Computed values

4H-SiC, silicon-vacancy-assisted migration of silicon-site aluminum, q = -1, unpaired electrons: 2; RPA+ on HSE06's orbitals (remark: The program warned of gap_may_close and lost_moment; this method missed its lab check); diffusion barrier in the (0 0 1) plane 5.42 eV